Ti4Ir7Si6 [Im-3m]; r²SCAN; calculated E_gap with SO coupling: 0.00 eV
tetragonal Sr2MgRh4Ga3 [P-4m2, No. 115]; r²SCAN; Rh 4d PDOS per atom integrated over occupied states: 8.7; Rh 4d-band center vs. E_F (occupied states): -2.02 eV; Ga 4s PDOS per atom integrated over occupied states: 1.3; Ga 4s-band center vs. E_F (occupied states): -6.59 eV; Ga 4p PDOS per atom integrated over occupied states: 2.2; Ga 4p-band center vs. E_F (occupied states): -2.67 eV
TaV2N [C2/m]; r²SCAN; perceptual lightness L*: 80; colour parameter a*: 0.00; b* (CIELAB color): 2; chroma C*: 2
tetragonal La2Pd4CuAl3 [P-4m2, No. 115]; r²SCAN; ε_1 at 633 nm: -7.4; ε_2 at 633 nm: 12
SrPt3Ga4 [P4/mmm]; r²SCAN; σ_abs/V for a small spherical nanoparticle in water at λ = 400–700 nm: 26 μm²/μm³; σ_abs/V for a small spherical nanoparticle in water at λ = 700–1350 nm: 3.4 μm²/μm³
orthorhombic Na3RhH4 [Cmcm, No. 63]; r²SCAN; V/N: 13.3 Å³/atom
Zr5Pt [P4/mmm]; r²SCAN; ε_1 at 633 nm: -7.1; ε_2 at 633 nm: 22
Y4Rh2Zn5 [P2/m]; r²SCAN; average QTAIM charge of Y: 1.58 e; average QTAIM charge of Rh: -1.57 e; average QTAIM charge of Zn: -0.64 e
orthorhombic CuGaSeS [I212121, No. 24]; r²SCAN; formation energy per atom: -0.64 eV/atom
Gd2RhAl3 [P63/mmc]; r²SCAN; shortest Rh–Al distance: 2.67 angstrom; shortest Gd–Al distance: 3.13 angstrom
orthorhombic Ba5As2PO [Cmc21, No. 36]; r2SCAN+rVV10; formation energy per atom: -1.61 eV/atom
tetragonal K2PaF6 [P42/mnm, No. 136]; r²SCAN; calculated bandgap: 1.74 eV
monoclinic HfS2 [P21/m, No. 11]; r²SCAN; b-axis hole mass m_h,b: 0.50 mₑ; hole effective mass at 22° from the normal to the bc plane: 0.84 mₑ; hole eff. mass (8° from [10−1]): 1.4 mₑ
monoclinic YAgTe2 [P21/c, No. 14]; r2SCAN+rVV10; hole mass 12° off the ab-plane normal: 0.18 mₑ; b-axis hole mass m_h,b: 0.68 mₑ; hole effective mass at 12 degrees from the crystallographic a direction: 0.79 mₑ
orthorhombic CuAgAl2 [Cmcm, No. 63]; r²SCAN; unscreened Drude plasma frequency ħω_p: 5.46 eV; lowest bare plasma energy over all polarisations: 4.99 eV; lowest plasmon energy: 14.82 eV; −ε′/ε″ (633 nm): 0.36; solar absorptivity of the opaque material: 28 %; daylight transmittance of a 10 nm film: 10 %
MgNi5Sb [P4/mmm]; r²SCAN; calculated bandgap: 0.00 eV
monoclinic Ti6Ir5Zn [C2/m, No. 12]; r²SCAN; average QTAIM charge of Ti: 1.50 e; average QTAIM charge of Ir: -1.74 e; average QTAIM charge of Zn: -0.29 e
trigonal BiPt2Se3 [P-3m1, No. 164]; r2SCAN+rVV10; average QTAIM charge of Bi: 0.75 e; average QTAIM charge of Pt: -0.11 e; average QTAIM charge of Se: -0.17 e
triclinic Eu2MgNpO6 [P-1, No. 2]; r²SCAN; shortest Mg–O distance: 2.05 angstrom; shortest Np–O distance: 2.08 angstrom; shortest Eu–O distance: 2.41 angstrom
orthorhombic Ir2PtZn4 [Cmmm, No. 65]; r²SCAN; average QTAIM charge of Ir: -0.76 e; average QTAIM charge of Pt: -0.69 e; average QTAIM charge of Zn: 0.55 e
hexagonal Ru6ZnP4 [P-6m2, No. 187]; r²SCAN; plasma frequency: 2.93 eV; v_F,rms: 3.20 ×10⁵ m/s; product of electrical resistivity ρ and carrier mean free path λ: 18.8 ×10⁻¹⁶ Ω m²; minimum plasma frequency: 2.34 eV; maximum Drude plasma frequency: 3.85 eV; resistivity scaling figure of merit ρλ for the best axis: 11.0 ×10⁻¹⁶ Ω m²
Y6Co2Ge [Immm]; r²SCAN; net spin moment: 0.00 Bohr magnetons per atom
tetragonal LaRuRhGa2 [I-4m2, No. 119]; r²SCAN; stiffness matrix element C11: 181 GPa; stiffness matrix element C12: 101 GPa; stiffness matrix element C13: 78.4 GPa; stiffness matrix element C33: 159 GPa; stiffness matrix element C44: 27.4 GPa; stiffness matrix element C66: 68.7 GPa
trigonal SrPdCr2O8 [P-3, No. 147]; r²SCAN; shortest Cr–O distance: 1.62 angstrom; shortest Pd–O distance: 2.13 angstrom; shortest Sr–O distance: 2.66 angstrom
tetragonal Cs2Cu2TiS4 [P42/mcm, No. 132]; r2SCAN+rVV10; K/μ: 1.60; compressional wave velocity: 4.09 km/s; sound velocity v_T (shear mode): 2.39 km/s; average acoustic velocity: 2.65 km/s; Debye temperature (Θ_D): 273 K; minimum lattice thermal conductivity κ_min: 0.59 W m-1 K-1
K2CuHCl6 [P21/c]; r2SCAN+rVV10; formation energy per atom: -1.30 eV/atom
orthorhombic Ca2Ga3Ge [Pmm2, No. 25]; r²SCAN; N(E_F): 0.25 per eV per atom
monoclinic La4Rh2Sn [Cc, No. 9]; r²SCAN; N(E_F): 0.67 per eV per atom
triclinic HfTi3Nb [P-1, No. 2]; r²SCAN; N(E_F): 1.16 per eV per atom
tetragonal ordered BaZn2Ga0.5Al1.5 [P-4m2, No. 115]; r²SCAN; ε″ (interband, 3 eV): 14; ε″ (interband, 5 eV): 4.7
triclinic BaHgP2O7 [P-1, No. 2]; r²SCAN; shortest P–O distance: 1.50 angstrom; shortest Hg–O distance: 2.19 angstrom; shortest Ba–O distance: 2.70 angstrom
hexagonal ZrPdZn4 [P6/mmm, No. 191]; r²SCAN; intensity reflection coefficient at 450 nm: 46 %; intensity reflection coefficient at 550 nm: 53 %; intensity reflection coefficient at 633 nm: 51 %; intensity reflection coefficient at 650 nm: 51 %